DFT results

MS0 gives Al₃NiPt intermetallic [P3m1] a density of states N(E) averaged over approximately E_F ± 0.2 eV of 0.200 states/eV per atom.